First-principles data

Zn₂AuHf (#216) was studied in HSE06 hybrid DFT, where its enthalpy of formation equals -0.30 eV atom⁻¹.
Within GGA-PBEsol, BaGe₂ (#166) is found to have an enthalpy of formation of -0.45 eV atom⁻¹.
Within GGA-PBEsol, AuNbZr₂ (#123) is found to have an enthalpy of formation of -0.31 eV atom⁻¹.
FrNS₃ (#160) was studied in GGA-PBEsol, where its enthalpy of formation equals -0.02 eV atom⁻¹.
Within r2SCAN meta-GGA, PdCuSr₂Cl₈ (#69) (remark: not the ground state) is found to have an enthalpy of formation of -1.75 eV atom⁻¹.
Within r2SCAN meta-GGA, Hg₂MgS₃ (#36) is found to have an enthalpy of formation of -0.70 eV atom⁻¹.
Within MACE-MPA-0 (machine-learned potential), Hf2AlSi2 (Immm) is found to have an enthalpy of formation of -0.62 eV atom⁻¹.
Within r2SCAN meta-GGA, CuScBiCrO6 (Cm) is found to have an enthalpy of formation of -1.97 eV atom⁻¹.